According to HSE03, Ti4CuInC2 (P-6m2) has a calculated band gap of 0.00 eV.
At the DFT-PBEsol level, MgAs2 (I4122) (at 4 GPa) shows a volume of 21.8 Å³ per atom.
At the DFT-PBEsol level, BaCdO2 (Pnma) (on the lattice of SrCdO2) (remark: without LO-TO splitting) shows a highest zone-center phonon frequency of 540 cm⁻¹.
At the DFT-HSE06 level, Hf2TiRu3Fe3Ge3 (Imm2) shows a formation energy of -0.43 eV per atom.
According to N12, VCrNi10 (C2/m) has a volume of 10.6 Å³ per atom.
According to DFT-r2SCAN, Ca6HfSe5S3 (Fmm2) has a calculated band gap of 2.38 eV.
According to DFT (LDA), Ta2Cu2Si2AsP (P4mm) has a density of states within about 0.2 eV of the Fermi level of 0.385 states/eV per atom.
According to HSE12s, HfPtSSe3 (Pm) has a calculated smallest direct gap of 1.258 eV.
At the MACE-MPA-0 (machine-learned potential) level, FeCo2Al4 (I4/mmm) shows a volume of 13.0 Å³ per atom.
At the DFT-r2SCAN level, Ba2MgCu (R3m) (remark: without LO-TO splitting) shows a highest zone-center phonon frequency of 211 cm⁻¹.
At the DFT-PBEsol level, BaCu2P4 (Fddd) shows a lowest optical phonon at the zone centre (negative if imaginary) of 28.00 cm⁻¹.
According to DFT (LDA), C3Si5Ge8 (R3m) has a density of states within about 0.4 eV of the Fermi level of 0.072 states/eV per atom.
At the DFT-r2SCAN level, SnPb2Si (R3m) shows an elastic Debye temperature of 175.1 K.
At the r2SCAN+SOC level, ZrPdPt7 (Fmm2) shows a calculated band gap of 0.00 eV.
According to DFT (LDA), L12 Ni3Co (+2.4% biaxial strain in the (001) plane) has a volume of 10.2 Å³ per atom.
According to r2SCAN+D3(BJ), Si4SeS5O2 (P1) has a mean electronic relative permittivity of 4.213 and a long-wavelength refractive index (mean over directions) of 2.053.
At the DFT (LDA) level, Mg2CdZn2O5 (R3m) shows a formation energy of -2.08 eV per atom.
At the DFT-r2SCAN level, La2FeZnO6 (R-3) (at 10 GPa) (remark: doubtful) shows a volume of 11.3 Å³ per atom.
At the vdW-DF-C09 level, Hf3FeAl4 (P4/mmm) shows a density of states within about 0.2 eV of the Fermi level of 0.708 states/eV per atom.
At the PET-OMat-S (machine-learned potential) level, Co7Al (Fm-3m) (+1.5% uniaxial strain along [001]) shows an energy relative to the unstrained cell of 0.952 meV/atom and a uniaxial stress, positive in tension of 1.822 GPa.
At the SOGGA level, Al3P2Sb (I-4m2) (+2% biaxial strain in the (001) plane) shows an energy relative to the unstrained cell of 5.611 meV/atom and a mean in-plane stress, positive in tension of 1.944 GPa.
According to DFT-HSE06, ordered Cs1.5Li1.5P (R-3m) has a lowest optical phonon at the zone centre (negative if imaginary) of 33.41 cm⁻¹.
According to DFT-PBEsol, ScBi3As4O16 (P2) has a static dielectric constant of 33.3.
According to DFT-PBEsol, strontium orthogermanate (P21/c) (remark: without LO-TO splitting) has a highest zone-center phonon frequency of 778 cm⁻¹.
As measured, Zn (P63/mmc) has a plasma energy of 10 eV and a plasma energy of 10.01 eV. At the r2SCAN+D3(BJ) level, hcp zinc metal (P63/mmc) (started as hcp) shows a density of states within about 0.2 eV of the Fermi level of 0.168 states/eV per atom, a mean Fermi velocity of 15.32 10⁵ m/s, a Drude plasma energy (mean over directions) of 9.311 eV, a Drude plasma energy (in the basal plane) of 8.530 eV, a Drude plasma energy (along c) of 10.70 eV and a resistivity times mean free path, ρλ (mean over directions) of 9.387 10⁻¹⁶ Ω m².
At the r2SCAN+rVV10 level, Zn3Sn2SiP6 (C2) shows a hole mass (harmonic mean over directions) of 0.235 m_e.
According to DFT-PBEsol, BeMgZn2Te4 (P-42m) has a calculated band gap of 1.65 eV.
According to MACE-MPA-0+D3(BJ) (machine-learned potential), SrCa2TeO6 (R-3) (remark: without LO-TO splitting) has a highest zone-center phonon frequency of 686 cm⁻¹.
At the AM05 level, LuOH (R-3m) shows a mean electron effective mass of 0.70 electron masses.
According to HSE06+D3(BJ), Hf2ZrS2Se4 (C2/m) (-3% biaxial strain in the (001) plane) has a calculated smallest direct gap of 0.927 eV, an energy relative to the unstrained cell of 13.12 meV/atom and a mean in-plane stress, positive in tension of -3.304 GPa.
At the DFT-r2SCAN level, IrRhZnAl (F-43m) (-2.4% biaxial strain in the (110) plane) shows a volume of 12.9 Å³ per atom.
According to DFT-HSE06, In2GaBP4 (Pmm2) has a volume of 20.3 Å³ per atom.